DFT results

With HSE06 hybrid DFT, we obtain for monoclinic Ge3NiPdRu2Si (Pm) (remark: doubtful: it includes the strain energy of another functional's geometry) a relative energy vs. Cm ordering of -0.178 meV atom⁻¹.

Calculations on triclinic Au2Hg2Y2Zn (P-1) (P-1 chemical order, 75% hetero-pairs) with BEEF-vdW (remark: doubtful: it includes the strain energy of another functional's geometry) yield a relative energy vs. Cm ordering of -0.170 meV atom⁻¹.

With r2SCAN meta-GGA, we obtain for monoclinic Cu2LiS3SeTa (C2) a relative energy vs. Cm ordering of 1.305 meV atom⁻¹.

Calculations on triclinic O6SbSrV (P-1) (P-1 chemical order, 33% hetero-pairs) with PET-OMat-S (machine-learned potential) yield a relative energy vs. Cm ordering of -35.01 meV atom⁻¹.

Calculations on monoclinic BeSe2Zn (Cc) with r2SCAN meta-GGA yield a relative energy vs. Cm ordering of 0.048 meV atom⁻¹.

With HSE06+D3(BJ), we obtain for triclinic BrClGa2Te2 (P1) (P1 ordered phase) (remark: doubtful: it includes the strain energy of another functional's geometry) a relative energy vs. Cm ordering of 0.902 meV atom⁻¹.

Calculations on triclinic AgAlCd2Se4 (P1) (P1 chemical order, 58% hetero-pairs) with DFT (PBEsol) yield a relative energy vs. Cm ordering of -9.039 meV atom⁻¹.

Calculations on triclinic K2SSe3SrZn2 (P1) (P1 chemical order, 44% hetero-pairs) with r2SCAN+D4 (remark: doubtful: it includes the strain energy of another functional's geometry) yield a relative energy vs. Cm ordering of -6.603 meV atom⁻¹.

With HSE06 hybrid DFT, we obtain for Na2BaSrB2O6 (C2/m) (C2/m order with 60% unlike pairs) (remark: doubtful: it includes the strain energy of another functional's geometry) a relative energy vs. Cm ordering of -2.507 meV atom⁻¹.

With HSE06 hybrid DFT, we obtain for AuZnInSe3 (Cc) (P1 order with 71% unlike pairs) (remark: doubtful: it includes the strain energy of another functional's geometry) a relative energy vs. Cm ordering of -1.445 meV atom⁻¹.

With r2SCAN meta-GGA, we obtain for triclinic Bi2Ge2Te5 (P1) (P1 chemical order, 61% hetero-pairs) a relative energy vs. Cm ordering of 1.691 meV atom⁻¹.

Calculations on monoclinic ordered Mg0.5Hg0.5Se (Cc) with HSE06 hybrid DFT yield a relative energy vs. Cm ordering of 0.131 meV atom⁻¹.